native oxide of molybdenum, modeled as amorphous MoO3 with 4.1 OH per nm², MoO2Cl2 adsorbed on a full inhibitor layer of ethanol (bound by EtOH + OH* → C2H5O* + H2O; 3.4 per nm²), slab cell with a surface area of 1.46 nm²
functional: r2SCAN+rVV10
remark: one patch of a glass that a learned potential made
shortest adsorbate–surface Mo–O distance (Mo of the adsorbate, O of the surface): 2.34 Å
height of the precursor Mo atom above the topmost heavy atom of the undisturbed layer: -0.6 Å
sum of the Bader net atomic charges over the adsorbed molecule: -0.03 e